Computed values

Q: What does r2SCAN+rVV10 with HSE06 band edges give for Pnnm NiSb2(110) on Pnma CaZrO3(010), fit 2 (remark: this method failed a lab check: a barrier's change between two metals on one substrate)?
A: The E_c − E_F at the interface is 2.12 eV and the E_F − E_v at the interface is 3.52 eV.

Q: What does r2SCAN+rVV10 with HSE06 band edges give for the fcc Pd(100)/cubic K₂PtCl₆(100) interface, coincidence cell 4 (remark: this method failed a lab check: a barrier's change between two metals on one substrate)?
A: The E_c − E_F at the interface is 0.958 eV and the E_F − E_v at the interface is 1.97 eV.

Q: What does r2SCAN+rVV10 with HSE06 band edges give for the orthorhombic V₃B₄(001)/rhombohedral Ba₃As₂O₈(0001) interface (remark: this method failed a lab check: a barrier's change between two metals on one substrate)?
A: The E_c − E_F at the interface is 0.364 eV and the E_F − E_v at the interface is 5.91 eV.

Task: estimate the r2SCAN+rVV10 with HSE06 band edges result for the cubic ScB₁₂(100)/orthorhombic GeS(001) interface, coincidence cell 3 (remark: this method failed a lab check: a barrier's change between two metals on one substrate).
Answer: E_c − E_F at the interface 1.47 eV and E_F − E_v at the interface 0.215 eV

Task: estimate the r2SCAN with HSE06 band edges result for InGaP₂(110) with a TiSi overlayer (remark: this method failed a lab check: a barrier's change between two contacts on one III–V crystal; this method failed a lab check: a barrier's change between two nitrides or other such compounds on Si or Ge).
Answer: E_c − E_F at the interface 0.889 eV and E_F − E_v at the interface 0.844 eV

Task: estimate the r2SCAN+rVV10 with HSE06 band edges result for the tetragonal TiAl₃(101)/rhombohedral GeTe(11-20) interface (remark: this method failed a lab check: a barrier's change between two metals on one substrate).
Answer: E_c − E_F at the interface 0.412 eV

Task: estimate the r2SCAN+rVV10 with HSE06 band edges result for the hcp Tl(10-10)/orthorhombic Bi₂SiO₅(100) interface (remark: this method failed a lab check: a barrier's change between two metals on one substrate).
Answer: E_c − E_F at the interface 0.912 eV and E_F − E_v at the interface 2.83 eV

Task: estimate the r2SCAN+rVV10 with HSE06 band edges result for the Sb(01-12)/single-layer GaTe contact (remark: this method failed a lab check: a barrier's change between two contacts, against spectra).
Answer: E_c − E_F at the interface 0.726 eV and E_F − E_v at the interface 1.40 eV

Q: What does r2SCAN+rVV10 with HSE06 band edges give for the tetragonal TaP(001)/tetragonal CdZnTe₂(100) [zincblende (110)] interface (remark: this method failed a lab check: a barrier's change between two metals on one substrate)?
A: The E_c − E_F at the interface is 0.463 eV and the E_F − E_v at the interface is 1.07 eV.

Task: estimate the r2SCAN+rVV10 with HSE06 band edges result for the bcc Na(110)/hexagonal PrBr₃(10-10) interface (remark: this method failed a lab check: a barrier's change between two metals on one substrate; 4f levels left out).
Answer: E_c − E_F at the interface 0.252 eV and E_F − E_v at the interface 4.06 eV

Task: estimate the r2SCAN+rVV10 with HSE06 band edges result for the trigonal TiTe₂(0001)/hexagonal Sr₃GaN₃(0001) interface (remark: this method failed a lab check: a barrier's change between two metals on one substrate).
Answer: E_c − E_F at the interface 0.727 eV and E_F − E_v at the interface 0.694 eV

Q: What does r2SCAN+rVV10 with HSE06 band edges give for the orthorhombic Cu₂SnTe₃(010)/tetragonal AgInS₂(103) interface, coincidence cell 3 (remark: this method failed a lab check: a barrier's change between two metals on one substrate)?
A: The E_c − E_F at the interface is 0.490 eV and the E_F − E_v at the interface is 0.964 eV.

Q: What does r2SCAN+rVV10 with HSE06 band edges give for the 1T-TaSe₂/single-layer PdS₂ contact (remark: this method failed a lab check: a barrier's change between two contacts, against spectra)?
A: The E_c − E_F at the interface is 1.07 eV and the E_F − E_v at the interface is 1.17 eV.

Q: What does r2SCAN with HSE06 band edges give for InAlAs₂(001) with a Sb overlayer (remark: this method failed a lab check: a barrier's change between two contacts on one III–V crystal; this method failed a lab check: a barrier's change between two nitrides or other such compounds on Si or Ge)?
A: The E_c − E_F at the interface is 0.378 eV and the E_F − E_v at the interface is 0.982 eV.

Task: estimate the r2SCAN+rVV10 with HSE06 band edges result for Pm-3m HoHg(110) on P4/nmm Ba2OTe(001), fit 2 (remark: this method failed a lab check: a barrier's change between two metals on one substrate; 4f levels left out).
Answer: E_c − E_F at the interface 0.270 eV and E_F − E_v at the interface 2.15 eV

Task: estimate the r2SCAN+rVV10 with HSE06 band edges result for Ag(001) on tetragonal zirconia-type HfO₂(101).
Answer: E_c − E_F at the interface 1.95 eV